DFT results

Compound & Case & Functional & Remark & Thermochemical onset at 0 K [eV] \\
\hline
gas-phase dissociative electron attachment e⁻ + GeH2Me → GeHMe + H⁻ & - & r2SCAN-D4//ωB97X-D3(BJ) & not checked against measurements & 1.85 \\
gas-phase dissociative ionization e⁻ + AsCl2(OEt) → AsCl(OEt)⁺ + Cl + 2 e⁻ & - & CCSD(T)//ωB97X-D3(BJ) & not checked against measurements & 10.97 \\
gas-phase DEA reaction SnCl3I + e⁻ → SnCl2I⁻ + Cl & - & PBE0-D3(BJ)//ωB97X-D3(BJ) & not checked against measurements & -0.50 \\
the gas-phase dissociative ionization e⁻ + MoCl4I → MoCl4⁺ + I + 2 e⁻ & - & r2SCAN-D4//ωB97X-D3(BJ) & not checked against measurements & 9.45 \\
gas-phase ion-pair formation e⁻ + Al(SiMe3)Cl2 → AlCl2⁻ + SiMe3⁺ + e⁻ & - & B2GP-PLYP-D3(BJ)//ωB97X-D3(BJ) & not checked against measurements & 6.99 \\
polar dissociation of an isolated RuBr(CO)3 molecule to Ru(CO)3⁺ and Br⁻ by electron impact & - & PBE0-D3(BJ)//ωB97X-D3(BJ) & not checked against measurements & 7.27 \\
the gas-phase ion-pair formation e⁻ + Sn(OMe)4 → Sn(OMe)3⁻ + OCH3⁺ (rearranged) + e⁻ & - & B2GP-PLYP-D3(BJ)//ωB97X-D3(BJ) & not checked against measurements & 7.20 \\
gas-phase dissociative electron attachment e⁻ + SiHMeCl2 → SiHCl2⁻ + CH3 & - & r2SCAN-D4//ωB97X-D3(BJ) & not checked against measurements & 1.50 \\
gas-phase negative ion formation via e⁻ + OsOCl → OsO + Cl⁻ & - & B2GP-PLYP-D3(BJ)//ωB97X-D3(BJ) & not checked against measurements; a ground state's spin is unsure; lacks the spin-orbit correction & 0.98 \\
gas-phase DEA reaction AsHF2 + e⁻ → AsF2⁻ + H & - & r2SCAN-D4//ωB97X-D3(BJ) & not checked against measurements & 1.74 \\
polar dissociation of an isolated SnH2(NH2)2 molecule to SnH(NH2)2⁺ and H⁻ by electron impact & - & PBE0-D3(BJ)//ωB97X-D3(BJ) & not checked against measurements & 8.96 \\
the gas-phase dissociative ionization e⁻ + C2H5F → CH2F + CH3⁺ + 2 e⁻ & parent molecule: fluoroethane & CCSD(T)//ωB97X-D3(BJ) & - & 13.72 \\